First-principles data

With PET-MAD-S 1.6 (machine-learned potential), we obtain for Cd4SeTe3 [Cmmm] a lowest optical phonon frequency at Γ (imaginary shown as negative) of 12.21 cm^-1.